[PET-OMat-S (machine-learned potential)] BaAu3 (R-3m): bulk modulus = 54 GPa
[DFT-PBEsol] Ag4Ge2S4TeSe (Cm): bulk modulus = 59 GPa
[DFT-PBEsol] HfTaNbC3 (P4mm): bulk modulus = 302 GPa
[DFT-PBEsol] K2FeGeTe4 (I-42m): bulk modulus = 20 GPa
[PET-MAD-S 1.6 (machine-learned potential)] Al7P6As (R3m): bulk modulus = 78 GPa
[HSE12s+SOC] SrYAl4 (F-43m): bulk modulus = 65 GPa
[DFT-HSE06] ScAgCuMg (F-43m): bulk modulus = 76 GPa
[DFT-PBEsol] AuCuIn4 (P4/mmm): bulk modulus = 70 GPa
[PET-OMAD-S+D3(BJ) (machine-learned potential)] Sc2SiGeSe6 (R3): bulk modulus = 41 GPa
[DFT-HSE06] CaMgGe (P4/nmm): bulk modulus = 49 GPa
[MACE-MPA-0 (machine-learned potential)] ZrFe4Pd (F-43m): bulk modulus = 191 GPa
[SevenNet-l3i5 (machine-learned potential)] NaCuSe (P-6m2): bulk modulus = 41 GPa
[DFT-HSE06] LaCu3Al2 (P6/mmm): bulk modulus = 88 GPa
[PET-OMat-S (machine-learned potential)] Hg3BeSe2Te2 (Pmm2): bulk modulus = 41 GPa
[PET-OMat-S (machine-learned potential)] RbAlAsH (P3m1): bulk modulus = 32 GPa
[DFT-PBEsol] Ca2PI (R-3m): bulk modulus = 37 GPa
[MACE-MPA-0 (machine-learned potential)] HfTaGe (Fmmm): bulk modulus = 175 GPa
[PET-MAD-S 1.6+D3(BJ) (machine-learned potential)] Ga7As6P (I-4m2): bulk modulus = 67 GPa
[DFT-PBEsol] Mn4Ru2AlGa5 (I4mm) (remark: not the ground state; doubtful: it relaxed to a cell whose proportions differ from the given one's by over 8%): bulk modulus = 171 GPa
[PET-OMat-S (machine-learned potential)] NaBC (P-6m2): bulk modulus = 136 GPa
[DFT-PBEsol] ScPt6Cu (P4/mmm): bulk modulus = 241 GPa
[PET-OMAD-S (machine-learned potential)] MgPt6Ag (Fm-3m): bulk modulus = 225 GPa
[PET-OMAD-S (machine-learned potential)] HfTiZnIn (P4mm): bulk modulus = 108 GPa
[PET-OMat-S+D3(BJ) (machine-learned potential)] In3Ga3Sb5P (Cm): bulk modulus = 48 GPa